1. W2HoLiO8 in P2/c, at 300 kelvin: DFT (r2SCAN) median free path of the heat carriers 3.1 nm, median speed of heat-carrying phonons 1.9 km/s, median relaxation time τ of the heat carriers 1.7 ps